gaseous Sn(OEt)4⁻, doublet, anion of: tetraethoxotin; ωB97X-D3(BJ); shortest Sn-O distance (center to ligand): 2.014 Å; longest Sn-O distance (center to ligand): 2.086 Å; smallest O-Sn-O angle: 91 degrees; largest O-Sn-O angle: 173 degrees